Crystal; Symmetry; System; Functional; Remark; ΔE_sub [eV]
SnGe6Se3Te4; Cm; In replacing Sn (In_Sn), 1 in every 4 substituted; SevenNet-l3i5 (machine-learned potential); -; -0.01
C40 CrSi2; -; W replacing Cr (W_Cr), 1 in every 9 substituted; HSE06; doubtful: it includes the strain energy of another functional's geometry; -0.45